We ran HSE06 ΔSCF on r2SCAN+rVV10 geometries on a C atom (in a molecule with no bond to the surface; bonded to H, 2 C and Hf; one of 10 alike) of intact adsorbed HfCp2Cl2 on amorphous SiO2 with 4.1 OH per nm² (coverage 0.69 per nm²) (remark: not checked against measurements; one small patch, and a learned potential made the glass; the surface is metastable, as it has a lower form) and found that its core-level C 1s binding-energy shift (relative to C bonded to H, 2 C and Hf in gaseous HfCp2Cl2) is -0.58 eV.